With B3LYP-D4/C-PCM, we obtain for the aqueous Ge(OH)3-F + HF2⁻ reaction (Ge-F bond broken) (plus 3 explicit H2O, etchant conc. 1 M, proceeding associatively) (remark: this method missed its lab check) an increase in Gibbs energy at 25 °C across the pair of points setting the barrier in ωB97M-V of 19.7 kJ/mol.